With r²SCAN+rVV10, we obtain for CaMgTe2 [R-3m, rhombohedral] an average self-force constant of Ca of 66 N/m, an average self-force constant of Mg of 43 N/m and an average self-force constant of Te of 74 N/m. Calculations on Ca2V3O8 [P63, hexagonal] with r²SCAN+U yield an average self-force constant of Ca of 160 N/m, an average self-force constant of V of 323 N/m and an average self-force constant of O of 203 N/m. Calculations on sodium trithiophosphate [Cmc21, orthorhombic] with r2SCAN yield an average self-force constant of Na of 40 N/m, an average self-force constant of P of 543 N/m, an average self-force constant of O of 318 N/m and an average self-force constant of S of 135 N/m. Calculations on PtTiO4 [I41md, tetragonal] with r2SCAN yield an average self-force constant of Pt of 647 N/m, an average self-force constant of Ti of 261 N/m and an average self-force constant of O of 250 N/m. With r²SCAN+rVV10, we obtain for aluminium oxychloride [Pca21, orthorhombic] an average self-force constant of Al of 387 N/m, an average self-force constant of O of 312 N/m and an average self-force constant of Cl of 114 N/m. With r2SCAN, we obtain for Sc2(SeO3)2(SeO4) [P21/c] an average self-force constant of Sc of 229 N/m, an average self-force constant of Se of 692 N/m and an average self-force constant of O of 257 N/m. Calculations on Li4Be3(PO4)3Cl [P-43n, cubic] with r2SCAN yield an average self-force constant of Li of 61 N/m, an average self-force constant of Be of 270 N/m, an average self-force constant of P of 1075 N/m, an average self-force constant of O of 388 N/m and an average self-force constant of Cl of 45 N/m. With r²SCAN+rVV10, we obtain for CsHBrCl [Ima2] an average self-force constant of Cs of 28 N/m, an average self-force constant of H of 53 N/m, an average self-force constant of Br of 45 N/m and an average self-force constant of Cl of 86 N/m. Calculations on Ho2SiO4Se [Pbcm, orthorhombic] with r2SCAN yield an average self-force constant of Ho of 186 N/m, an average self-force constant of Si of 729 N/m, an average self-force constant of O of 285 N/m and an average self-force constant of Se of 108 N/m. Calculations on Zr3Cu4Si2 [P-62m, hexagonal] with r2SCAN yield an average self-force constant of Zr of 171 N/m, an average self-force constant of Cu of 111 N/m and an average self-force constant of Si of 179 N/m. With r²SCAN+rVV10, we obtain for GaGeAsS [P3m1, trigonal] an average self-force constant of Ga of 156 N/m, an average self-force constant of Ge of 211 N/m, an average self-force constant of As of 170 N/m and an average self-force constant of S of 129 N/m. With r2SCAN, we obtain for AgZnScF6 [P-31c] an average self-force constant of Ag of 49 N/m, an average self-force constant of Zn of 176 N/m, an average self-force constant of Sc of 311 N/m and an average self-force constant of F of 104 N/m.